Calculated properties

Task: estimate the HSE06 result for LiMg2InTe4 (I-42m).
Answer: formation enthalpy -0.9 eV atom⁻¹